Calculated properties

Calculations on CaRhNiGa2 (I-4m2) with AM05 yield a formation energy of -0.5 eV/atom. With r2SCAN+rVV10, we obtain for Mg<sub>2</sub>CoCu<sub>3</sub> (R-3m, #166) a formation energy of 0.1 eV/atom.